First-principles data

Formula  Space group  Theory  Remark  Alloy formation enthalpy from the I-42d parent compounds BaZrN₂ and BaHfN₂ [meV per atom]
tetragonal Ba₂HfZrN₄  I-4, tetragonal  LDA  doubtful: it includes the strain energy of another functional's geometry  0.478